S at the Σ3 (112)[1-10] symmetric tilt grain boundary in fcc Rh, one solute atom per 0.71 nm² by RPBE (remark: the same calculation in r2SCAN missed its lab check) => energy change on moving the solute from a substitutional site in bulk Rh to the most stable segregation site -1.16 eV